Calculated properties

| Crystal | Symmetry | Case | Functional | Remark | Result |
|---|---|---|---|---|---|
| SrYCuSe3 | Cmcm, #63 | point defect Pb_Cu, substituted fraction x = 1/6 | DFT-PBEsol | - | substitution energy 2.84 eV |
| LaPdZn11 | P-1 | - | HISS | - | density of states within about 0.4 eV of the Fermi level 0.270 states/eV per atom |
| Hf2SeS3 | Pm | - | PET-OMat-S+D3(BJ) (machine-learned potential) | - | formation energy -1.61 eV per atom |
| Pb6S2Se3Te | C2/m, #12 | - | mBJ | - | calculated widest gap near the Fermi level 0.909 eV; calculated gap between filled and empty levels 0.909 eV |
| WZnAl2 | I-4m2, #119 | (100) slab, 5.5 Å thin film | DFT (r2SCAN) | - | work function 4.43 eV |
| B2 VRu | Pm-3m | Lu substituting for V, 1 in 16 | DFT (r2SCAN) | - | lattice constant a 3.008 Å; mean distance from the doped site to its 8 nearest neighbours 2.729 Å; change in volume per atom 2.223 % |
| Cs2TlAs | P21/m, #11 | - | SCAN | doubtful: it includes the strain energy of another functional's geometry | formation energy -0.43 eV per atom |
| SrPtIn | P-62m | (10-10) surface, 13.1 Å film | DFT (LDA) | - | work function 2.10 eV |